First-principles data

Zr2AgIn (P4/mmm) by PBEsol -> volume 20.1 Å³/atom
hexagonal titanium diboride, chlorine incorporated on the boron sublattice, site fraction 1/16 by LDA (remark: doubtful: it includes the strain energy of another functional's geometry) -> substitution energy 7.71 eV